Computed values

Task: estimate the HSEsol result for a 2D sheet of BiSbSe2Te (bilayer, one layer rotated by 180°, Se directly above Te) (remark: doubtful).
Answer: ionization potential 5.7 eV

Task: estimate the revPBE+D3(BJ) result for a 2D sheet of GaSe (bilayer, one layer rotated by 180°, Se directly above Ga).
Answer: ionization potential 5.4 eV

Q: What does hybrid DFT (HSE06) give for a 2D sheet of Y2Te2Se (bilayer, parallel stacking, Te over Y)?
A: The ionization potential is 6.2 eV.

Q: What does PBE+D3(BJ) give for a 2D sheet of InGaS2 (bilayer, parallel stacking, S over S) (remark: doubtful)?
A: The ionization potential is 6.4 eV.

Task: estimate the HSE06@PBE result for a 2D sheet of BiSbTe3 (2L, θ = 180°, Te aligned over a deeper Te atom).
Answer: ionization potential 4.9 eV

Q: What does rev-vdW-DF2 give for a 2D sheet of MoTe2?
A: The ionization potential is 5.1 eV.

Q: What does DFT (LDA) give for a 2D sheet of PtSSe (bilayer, parallel stacking, Se over Se) (remark: doubtful)?
A: The ionization potential is 5.9 eV.

Q: What does hybrid DFT (HSE06) give for a 2D sheet of MoS2 (bilayer, parallel stacking, S over S)?
A: The ionization potential is 6.2 eV.

Task: estimate the DFT (LDA) result for a 2D sheet of GeBi2Te4 (bilayer, parallel stacking, Te over Te).
Answer: ionization potential 5.3 eV

Q: What does DFT (PBE) give for a 2D sheet of MoSe2 (bilayer, 180° twist, Se above a hollow site)?
A: The ionization potential is 5.1 eV.

Task: estimate the r²SCAN+rVV10 result for a sheet of WS2 (two layers, parallel, S over a hollow) (remark: doubtful).
Answer: ionization potential 5.5 eV

Q: What does PBE+D3(BJ) give for a 2D sheet of Al2SeS (bilayer, parallel stacking, Se over S) (remark: doubtful)?
A: The ionization potential is 5.9 eV.